Simulation summary

| compound | space group | theory | reaction energy for O$_2$ evolution [eV per molecule] | mass loss as O$_2$ in the first decomposition step [%] |
|---|---|---|---|---|
| Os$_2$Rb$_2$O$_9$ | P1, #1 | r2SCAN | 0.85 | 2.3 |